DFT results

CH3CH2I(ads) → C2H5(ads) + I(ads) on Ru(0001) with 2.9 nm⁻² of preadsorbed trimethylenemethane, 1.02 nm² cell, tmm: trimethylenemethane by rev-vdW-DF2 (remark: this method missed its lab check on clean surfaces' barriers; it binds differently on the clean surface) → change in apparent activation energy relative to the clean surface, both measured from the gas phase 1.84 eV